{"formula": "monoclinic HfO2", "sg": "#14", "case": "nitrogen-on-oxygen substitution next to a niobium-on-hafnium substitution, charge +1, spin 1/2, on the O site with 3 Hf at a mean 2.08 Å, about C1 symmetry, nucleus: Hf with 6 O at 2.02 to 2.25 Å and 1 N at 2.23 Å, 2.23 Å from the atom with the most spin", "xc": "hybrid DFT (HSE06)", "remark": "hardly checked against measurements for such a metal; this charge is never the stable one; the isotropic part lacks core polarization", "¹⁷⁷Hf principal hyperfine coupling constant (smallest in magnitude) [MHz]": -14.7, "hafnium-177 hyperfine interaction tensor eigenvalue with the middle absolute value [MHz]": -15.0, "largest-magnitude principal value of the ¹⁷⁷Hf hyperfine tensor [MHz]": -16.5}